PET-MAD (a learned potential) run on O2 with 1/2 ML coadsorbed oxygen on an Ir(111)-supported Re monolayer at -3% strain finished: O2 dissociation activation energy Ea = 0.00 eV, O2 adsorption energy (dissociative) = -7.35 eV
the mean of r2SCAN and BEEF-vdW run on O2 on Ir(111) covered by a single atomic layer of Rh (no coadsorbates) finished: O2 dissociation activation energy Ea = 0.00 eV, O2 adsorption energy (dissociative) = -3.82 eV, φ of the starting surface before O2 is added = 5.17 eV
the mean of r2SCAN and BEEF-vdW run on O2 on Cu(111) at -4% strain, bare finished: O2 dissociation activation energy Ea = 0.00 eV, O2 adsorption energy (dissociative) = -2.59 eV, φ of the starting surface before O2 is added = 5.07 eV
PET-MAD (a learned potential) run on O2 on Zr(0001) with no preadsorbed species finished: O2 dissociation activation energy Ea = 0.00 eV, O2 adsorption energy (dissociative) = -14.1 eV
the mean of r2SCAN and BEEF-vdW run on O2 on Mo(110), with oxygen at 3/4 ML finished: O2 dissociation activation energy Ea = 0.00 eV, O2 adsorption energy (dissociative) = -6.74 eV
BEEF-vdW (Quantum ESPRESSO) run on O2 with 3/4 ML coadsorbed oxygen on a Ru(0001)-supported Re monolayer at -2.95% strain finished: O2 dissociation activation energy Ea = 0.52 eV, O2 adsorption energy (dissociative) = -4.99 eV
PET-MAD (a learned potential) run on O2 on 1 ML Cu/Zn(0001) with 3/8 ML coadsorbed oxygen (distant from the pair) finished: O2 dissociation activation energy Ea = 0.00 eV, O2 adsorption energy (dissociative) = -4.54 eV
PET-MAD (a learned potential) run on O2 on Ti(0001), with oxygen at 3/8 ML, away from the pair finished: O2 dissociation activation energy Ea = 0.00 eV, O2 adsorption energy (dissociative) = -13.8 eV